{"formula": "Ho2(CO3)(OH)4", "sg": "P21/c", "xc": "HSE06", "remark": "4f levels left out", "computed band-gap energy [eV]": 6.97}
{"formula": "Ca2CuO2F2", "sg": "I4/mmm", "xc": "r2SCAN+U", "computed band-gap energy [eV]": 0.96}